Within SG4, Ba3SrPt3 (R-3) (remark: doubtful: it includes the strain energy of another functional's geometry) is found to have a formation energy from the elements of -0.5 eV per atom.